wurtzite GaN, B$_{Ga}$-Ca$_{Ga}$ complex, charge -1, Cs symmetry, local vibrational mode: the highest of 8 found about its light atoms, mainly a stretch of N-B by PBEsol at r2SCAN's lattice (remark: the structure may be metastable in r2SCAN) -> ω$_{harm}$ 1053 cm^-1
OH-terminated amorphous SiO$_2$ (4.1 OH nm⁻²), band of the antisymmetric Mo-Cl stretch of Cl bonded to Mo (one mode per cell) at the reacting site before the step O-H* + (O)2MoCl3* → (O)3MoCl2* + HCl (earlier: MoCl5 binds at O-H and loses Cl as HCl, then the grafted group loses Cl as HCl to another O-H), supercell cross-section 1.5 nm² by rev-vdW-DF2 (remark: such values missed their lab check in r2SCAN+rVV10; one small patch, and a learned potential made the glass; less sure, as it couples to atoms that were held) -> harmonic vibrational wavenumber ν̃ 348 cm^-1
OH-terminated amorphous InGaZnO$_4$ (6.9 OH nm⁻²), band of the rock of CH3 bonded to C (mixed with the twist of CH2 bonded to C and Zn; the higher in wavenumber of 2 such; one mode per cell) at the reacting site after the step O-H* + ZnEt2 → O-ZnEt* + C2H6, supercell cross-section 1.2 nm² by DFT-PBEsol (remark: such values missed their lab check in r2SCAN+rVV10; one small patch, and a learned potential made the glass; the product may have lower forms) -> harmonic vibrational wavenumber ν̃ 1201 cm^-1
hydroxylated α-Al2O3(0001), with 15.3 bridging OH per nm², band of the symmetric Al-O stretch of OH bonded to two Al (one mode per cell) at the reacting site after the step O-H* + (O)2HfCl2* → (O)3HfCl* + HCl (earlier: HfCl4 binds at O-H and loses Cl as HCl, then the grafted group loses Cl as HCl to another O-H), 1.4 nm² cell by rev-vdW-DF2 (remark: such values missed their lab check in r2SCAN+rVV10; the product may have lower forms; less sure, as it couples to atoms that were held) -> harmonic vibrational wavenumber ν̃ 633 cm^-1
hydroxylated monoclinic HfO2(001), with 7.6 bridging OH per nm², band of the antisymmetric Hf-O stretch of O bonded to three Hf (the 3rd highest in wavenumber of 3 such; one mode per cell) at the reacting site before the step O-H* + (O)2HfCl2* → (O)3HfCl* + HCl (earlier: HfCl4 binds at O-H and loses Cl as HCl, then the grafted group loses Cl as HCl to another O-H; one surface proton had also moved), 1.1 nm² cell by rev-vdW-DF2 (remark: such values missed their lab check in r2SCAN+rVV10; less sure, as it couples to atoms that were held) -> harmonic vibrational wavenumber ν̃ 583 cm^-1
(0001)-oriented β-Si$_3$N$_4$ with 6.0 NH$_2$ and 6.0 NH surface species per nm², band of the bend of NH bonded to two Si (the lower in wavenumber of 2 such; one mode per cell) at the reacting site before the step N-H* + N-Hf(NH2)3* → (N)2Hf(NH2)2* + NH3 (earlier: HfCl4 binds at N-H and loses Cl as HCl, then NH3 replaces the grafted group's Cl with NH2, releasing HCl (three times)), supercell cross-section 1.5 nm² by DFT-PBEsol (remark: such values missed their lab check in r2SCAN+rVV10) -> harmonic vibrational wavenumber ν̃ 1208 cm^-1
bixbyite In2O3 [Ia-3], interstitial O next to interstitial O, charge -2, C1 symmetry, local vibrational mode: the 2nd highest of 5 by DFT-r2SCAN (remark: its lab check passed, but had no case like this) -> ω$_{harm}$ 687 cm^-1, harmonic frequency calculated in the 80-atom host supercell with one k-point 718 cm^-1, harmonic vibrational wavenumber after ¹⁶O → ¹⁸O substitution of both defect O atoms 682 cm^-1
otherwise unpassivated Si(001)-2×1 with one Ge surface layer, band of the scissor of SiH2 bonded to two Ge (one mode per cell) at the reacting site before the step SiH2* → SiH* + H* (bridging neighbouring atoms of two dimers in one row (Ge and Ge)), supercell cross-section 2.4 nm² by r2SCAN+rVV10 -> harmonic vibrational wavenumber ν̃ 908 cm^-1, harmonic wavenumber after deuteration (H → D) 657 cm^-1